[VASP (PBEsol, Makov-Payne)] three-coordinated O vacancy next to the Al dopant in the HfO2 layer of a HfO2 (5 nm)/SiO2 (3.6 nm) stack: binding energy = 1.27 eV, memory window = 3.74 V, log10 of the retention time in s = 6.03, log10 of the erase time in s = -3.38